Q: What does RPBE//r²SCAN+rVV10 give for the reaction O(surface) + 2 HF(g) → 2 F(surface) + H2O(g) on pre-fluorinated monoclinic HfO2(-111) (rearranged, F-bearing) that has lost 3.1 O/nm² and gained 2 F in place of each lost atom (cell area 1.31 nm²) (remark: not checked against measurements; a rebuilt layer, which a real surface needn't reach)?
A: The mean reaction energy (from zero up to this coverage) is -1.03 eV and the mean reaction energy (from 2.3 per nm² up to this coverage) is -0.76 eV.